Simulation summary

* cubic HfO3Pb: PET-OMAD-S (machine-learned potential) B_0 173 GPa; vs expt.: HfO3Pb (orthorhombic perovskite, Pbam): bulk modulus 142 GPa
* ilmenite-type MgGeO3 [R-3], on the lattice of MgCoO3: DFT (PBE) average nearest-neighbor distance ⟨d_NN⟩ 1.895 angstrom, mean Ge-site bond distance (CN = 6) 1.913 angstrom
* Al2B4N3P3 [P3m1]: HSE06 hybrid DFT calculated energy gap 0.00 eV
* O6Pb2SnTi [R3m, #160]: r2SCAN meta-GGA heat of formation -2.05 eV per atom
* Hg2SeTe [P4/mmm]: DFT (PBEsol) mean atomic volume 25.1 Å3/atom
* CsGaTe2 [C2/c, #15], -1% equibiaxial strain in (010): PBE+D3(BJ) directionally averaged hole effective mass (harmonic mean) 0.752 mₑ
* C12LiZn [P6/mmm, #191], +0.8% equibiaxial strain in (11-20): DFT (PBE) (11-20) out-of-plane strain -0.145 %
* protoenstatite (MgO3Si), +2.4% (001) biaxial strain, out-of-plane dimension fixed: DFT-LDA directionally averaged hole effective mass (harmonic mean) 2.574 mₑ, strain energy per atom 9.775 meV/atom, average of the two in-plane principal stresses (tension taken as positive) 6.184 GPa
* H2V [Fm-3m, #225], with the lattice vectors of TiH2: DFT-LDA near-Fermi-level density of states (DOS, window half-width ≈ 0.2 eV) 0.558 states/eV per atom, average electron speed at the Fermi level 3.069 10⁵ m/s, maximum local spin moment 0.000 μB
* Li2BaI4 [P-42m]: DFT (PBEsol) (remark: without LO-TO splitting) highest Γ-point phonon frequency 313 cm^-1
* LuO3Y [R3c, #161]: PBE0 calculated minimum direct energy gap 6.795 eV
* NiSe [P42/mmc, #131], [001] axis strained uniaxially by -1.5%: r2SCAN meta-GGA ⟨ε_⊥⟩ 0.674 %
* GaInPSb [Pmm2, #25], -2.4% (001) biaxial strain, out-of-plane dimension fixed: PET-OMAD-S+D3(BJ) (machine-learned potential) strain energy per atom 13.00 meV/atom, average of the two in-plane principal stresses (tension taken as positive) -3.533 GPa
* MgO6Zn5 [P3m1, #156], +0.8% equibiaxial strain in (10-10): DFT (PBE) unit-cell edge length c 15.95 angstrom, calculated density 4.965 g/cm^3, average nearest-neighbor distance ⟨d_NN⟩ 2.004 angstrom, minimum first-shell distance around Mg 1.987 angstrom, first-shell Mg bond distance (max.) 2.005 angstrom, (10-10) out-of-plane strain -0.819 %
* MgO2Sn [P4mm, #99]: DFT-LDA heat of formation -1.82 eV per atom
* Cu2InO4Sc [P-3m1, #164]: HSE06 hybrid DFT calculated minimum direct energy gap 2.898 eV